sodium metathioantimonite in R-3m, rhombohedral
functional: MACE-MPA-0 (machine-learned potential)
lowest zone-centre optic mode frequency (negative when imaginary): 52.89 1/cm